When the (110) face of La₅PSb₄ [I4/mmm] (d_slab = 12.7 Å) is calculated with vdW-DF2, the DOS near EF (about ±0.2 eV) is 0.080 states/eV per atom. We ran rev-vdW-DF2 on neutral antisite copper on the lanthanum sublattice in La₂Ir₃CuAl₄ [C222] (simulation box of 30 atoms) and found that its DOS near EF (about ±0.4 eV) is 0.589 states/eV per atom. When Sc3Pd2Al4 [P-6] is calculated with r²SCAN (remark: doubtful), the cell parameter a is 7.257 Å and the cell length c is 3.521 Å. When indium incorporated on the cadmium sublattice in PbCdI₄ [C2/m] (substituted fraction x = 1/6) is calculated with r2SCAN+D3(BJ) (remark: doubtful), the net magnetic moment of the simulation cell (spin only) is 0.500 μ_B and the largest single-site spin moment (m_max) is 0.177 μ_B. When the (112̄0) face of BaZn₂Sb₂ [P3̄m1] (d_slab = 4.5 Å) is calculated with optB88-vdW, the calculated minimum direct band gap is 1.541 eV. We ran r2SCAN+D3(BJ) on a neutral missing hafnium atom in Hf₂Zr₂NbS₁₀ [P3̄m1] (simulation box of 45 atoms) (remark: doubtful: the cells may differ in a second way, such as a distortion that only some of them made, so their differences needn't come from the stated change) and found that its DOS near EF (about ±0.4 eV) is 0.120 states/eV per atom. When a neutral missing tellurium atom (site 1 of 2) in Y₈ZnTe₄Se₃ [R3̄m] (simulation box of 32 atoms) is calculated with r²SCAN, the average nearest-neighbor outward relaxation at the defect site is -0.049 Å and the displacement d_max of the most displaced host atom is 0.065 Å. We ran HSE on the (110) face of NaSrAs [F4̄3m] (d_slab = 7.6 Å) and found that its surface formation energy is 0.6 J/m2. When LaYRuPd [F-43m] is calculated with MACE-MPA-0 (machine-learned potential), the minimum optical phonon frequency ω_min at the Γ point (imaginary modes negative) is 65.49 cm-1. When AlInGa₁₀P₈As₄ [Cm] is calculated with SOGGA (remark: doubtful: it includes the strain energy of another functional's geometry), the ΔE_mix vs. P3m1 InGa₅P₄As₂ and P3m1 AlGa₅P₄As₂ is -1.749 meV per atom. When the (110) face of MgLa₂Y [P4mm] (d_slab = 5.2 Å) is calculated with HISS, the work function is 2.8 eV. When the (010) surface of Sr2Ir2CuSi3 [Amm2] (10.5 Å film) is calculated with BEEF-vdW, the DOS near EF (about ±0.2 eV) is 0.588 states/eV per atom. We ran optB88-vdW on Mg₄CuZn [I422] (remark: doubtful) and found that its DOS near EF (about ±0.2 eV) is 0.295 states/eV per atom. We ran r2SCAN+SOC on a neutral missing aluminum atom (site 2 of 4) in Ga₂Al₂N₃As [P1] (32-atom simulation cell, with respect to the elemental phases) (remark: doubtful: it includes the strain energy of another functional's geometry) and found that its E_form is 5.2 eV. We ran HSE on a 2D sheet of Ge₂SnF₈ [C2/m] (layer number N = 1) and found that its conduction band minimum below the vacuum level is 2.9 eV. When gold incorporated on the platinum sublattice (site 4 of 4) in La₇RuPt₄ [Cm] (substituted fraction x = 1/12) is calculated with r²SCAN, the DOS near EF (about ±0.4 eV) is 0.743 states/eV per atom. When the (101̄0) face of Ge₂Si [P3̄m1] (3.4 Å film with H-terminated surfaces) is calculated with GGA-PBEsol, the conduction band minimum below the vacuum level is 2.9 eV. We ran PBEsol+SOC on the (110) face of Fe₄GaAl₅ [P4/mmm] (d_slab = 4.1 Å) and found that its work function is 4.4 eV. When SiSe2 [I-42d] is calculated with r²SCAN, the B0 is 25 GPa. When the (100) face of RuRh₂Pt [I4/mmm] (d_slab = 9.5 Å) is calculated with HSE, the DOS near EF (about ±0.2 eV) is 0.923 states/eV per atom. We ran PBEsol+SOC on the (001) face of MoInO₄ [P2₁/c] (d_slab = 3.6 Å) and found that its largest single-site spin moment (m_max) is 0.724 μ_B and its magnitude of the largest atomic orbital magnetic moment is 0.022 μ_B. We ran TASK on the (110) face of SrMg₂Y [P4/mmm] (d_slab = 5.6 Å) and found that its work function is 3.0 eV. When a neutral hydrogen interstitial defect in RuIrO₄ [I4₁md] (simulation box of 24 atoms) is calculated with PBEsol+DMFT, the largest lasting magnetic moment of any d shell in the paramagnetic regime is 0.349 μ_B and the largest instantaneous d-shell magnetic moment is 1.485 μ_B. When AuCuF6 [P21/c] is calculated with SevenNet-0 (machine-learned potential), the B0 is 27 GPa.